| Compound | Space group | Theory | Result |
|---|---|---|---|
| SrGaAlS₄ (strontium gallium aluminum sulfide) | P4/nbm | HSE06 | computed bandgap energy 3.72 eV |
| Pt-Co-Rh-Cu compound Pt₄CoRhCu₈ | P2/m | MACE-MPA-0 (machine-learned potential) | atomic volume 13.4 Å³ per atom |